{"formula": "ordered Ba1.5Sr1.5OS2", "sg": "Cm, No. 8", "xc": "HSE06", "computed E_gap [eV]": 3.30}
{"formula": "SnCdF6", "sg": "Fm-3m, No. 225", "case": "at a pressure of 16 GPa", "xc": "r2SCAN", "static dielectric constant ε0": 7.8}
{"formula": "Zn4Au3Ag3", "sg": "C2/m, No. 12", "xc": "PBEsol", "avg. distance from Au to its 12 NNs [Å]": 2.833, "avg. distance from Ag to its 12 NNs [Å]": 2.829}
{"formula": "AlRh2Nb", "sg": "P4/mmm, No. 123", "xc": "r2SCAN", "ρ [g cm⁻³]": 9.367, "mean nearest-neighbour (NN) spacing [Å]": 2.623, "unit cell dimension a [Å]": 2.888, "length of lattice vector c [Å]": 6.925, "average of the 12 shortest interatomic distances from the Nb site [Å]": 2.825}